{"formula": "NbCu2Zn3", "sg": "P4/mmm", "case": "Sn substituting for Zn (14-fold site), 1 in 12", "xc": "r²SCAN", "N(E) within ~0.4 eV of E_F [states/eV per atom]": 0.325}
{"formula": "tetragonal CaLaIr4As4 (calcium lanthanum iridium arsenide)", "sg": "P4/mmm", "xc": "OFR2", "N(E) within ~0.4 eV of E_F [states/eV per atom]": 0.484}